Computed values

compound; symmetry; case; functional; result
ZrO2; Pca21; -1.5% biaxial strain in the (001) plane; PBEsol; "first-shell Zr bond distance (max.) 2.229 Å; εzz (z normal to the (001) plane) 1.053 %"
monoclinic ordered Zr0.5Ti0.5O2; P21/m, monoclinic; P = 15 GPa; PBEsol; "first-shell Zr bond distance (max.) 2.204 Å; volumetric change -12.66 %"
monoclinic ZrWSn2Se4S4; C2/m, monoclinic; biaxially strained by +1.5% in the (100) plane; r²SCAN; "first-shell Zr bond distance (max.) 2.693 Å; εzz (z normal to the (100) plane) -1.278 %"
orthorhombic ordered Zr0.5Ti0.5WSi2; Pmm2, orthorhombic; biaxially strained by +1% in the (100) plane; LDA; "first-shell Zr bond distance (max.) 2.981 Å; εzz (z normal to the (100) plane) -0.948 %"
orthorhombic Pb3ZrTi2O9; Pmm2, orthorhombic; biaxially strained by -1.5% in the (010) plane; PBEsol; "first-shell Zr bond distance (max.) 2.250 Å; εzz (z normal to the (010) plane) 1.073 %"
Hf5ZrN6; C2/m; -2% biaxial strain in the (001) plane; PBEsol; "first-shell Zr bond distance (max.) 2.271 Å; εzz (z normal to the (001) plane) 1.784 %"
orthorhombic CaPbZr2O6; Amm2, orthorhombic; P = 8 GPa; PBEsol; "first-shell Zr bond distance (max.) 2.171 Å; volumetric change -5.541 %"
orthorhombic ordered Hf0.5Zr0.5VSiGe; Pmm2, orthorhombic; uniaxial strain ε = -0.75% along [001]; PBEsol; "first-shell Zr bond distance (max.) 2.939 Å; mean transverse normal strain 0.269 %"
orthorhombic ordered Zr0.5Ti0.5Si; Pmmm, orthorhombic; P = 8 GPa; PBEsol; "first-shell Zr bond distance (max.) 2.844 Å; volumetric change -5.340 %"
monoclinic ordered Zr0.5Ti0.5H; Pm, monoclinic; biaxially strained by +1.5% in the (001) plane; PBE; "first-shell Zr bond distance (max.) 2.048 Å; εzz (z normal to the (001) plane) -1.176 %"
monoclinic ordered Hf0.5Zr0.5O2; Pc, monoclinic; uniaxial strain ε = +1% along [100]; PBE; "first-shell Zr bond distance (max.) 2.298 Å; mean transverse normal strain -0.269 %"
HfZrN2; C2/m; -1.2% uniaxial strain along [010]; PBE; "first-shell Zr bond distance (max.) 2.313 Å; mean transverse normal strain 0.338 %"
orthorhombic ZrPtGe2; Pmn21, orthorhombic; biaxially strained by +2.4% in the (010) plane; PBEsol; "first-shell Zr bond distance (max.) 3.142 Å; εzz (z normal to the (010) plane) -2.869 %"
orthorhombic ordered Hf2.5Zr2.5Pt3; Amm2, orthorhombic; -; r²SCAN; first-shell Zr bond distance (max.) 3.455 Å
Hf2ZrAl; Pmm2; -1.6% biaxial strain in the (010) plane; PBEsol; "first-shell Zr bond distance (max.) 3.170 Å; εzz (z normal to the (010) plane) 1.376 %"
monoclinic ordered Zr0.125Ti0.875N; C2/m, monoclinic; biaxially strained by +0.5% in the (001) plane; PBEsol; "first-shell Zr bond distance (max.) 2.192 Å; εzz (z normal to the (001) plane) -0.354 %"
HfZr2TiO8; Pmm2; -; LDA; first-shell Zr bond distance (max.) 2.432 Å
orthorhombic Zr2Nb3CN4; Immm, orthorhombic; biaxially strained by -2% in the (001) plane; PBE; "first-shell Zr bond distance (max.) 2.266 Å; εzz (z normal to the (001) plane) 2.134 %"
monoclinic ordered Zr0.4Ti0.6N; C2/m, monoclinic; P = 1.5 GPa; r²SCAN; "first-shell Zr bond distance (max.) 2.292 Å; volumetric change -0.562 %"
orthorhombic Ba3ZrTi2O9; Amm2, orthorhombic; uniaxial strain ε = -1% along [100]; PBE; "first-shell Zr bond distance (max.) 2.244 Å; mean transverse normal strain 0.450 %"
orthorhombic ZrNiSi2; Pmn21, orthorhombic; biaxially strained by +1.5% in the (100) plane; PBEsol; "first-shell Zr bond distance (max.) 3.430 Å; εzz (z normal to the (100) plane) -1.217 %"
orthorhombic ZrWC2; Pmm2, orthorhombic; uniaxial strain ε = -1% along [001]; r²SCAN; "first-shell Zr bond distance (max.) 2.435 Å; mean transverse normal strain 0.219 %"
Zr3N2O3; Cmcm; -; PBEsol; first-shell Zr bond distance (max.) 2.308 Å
triclinic Hf2ZrSnO8; P1, triclinic; -; PBEsol; first-shell Zr bond distance (max.) 2.300 Å